DFT results

monoclinic ZrO2 in P21/c, Mo on Zr's site, charge 0, spin 1, about C1 symmetry, nucleus: Zr with 7 O at 2.06 to 2.26 Å, 3.45 Å from the atom with the most spin / r²SCAN on HSE06 geometries (remark: hardly checked against measurements for such a metal; the isotropic part is numerically unsure by about 3 MHz; the isotropic part lacks core polarization; in a test radical the isotropic part was over 25% off the all-electron value) / isotropic ⁹¹Zr HFCC: -4.24 MHz